GeZrO4 [No. 115], at 4 GPa | HSE06@PBE | calculated smallest direct gap 2.638 eV
K4HgAs2 [No. 166] | PBE+D3 | calculated smallest direct gap 0.857 eV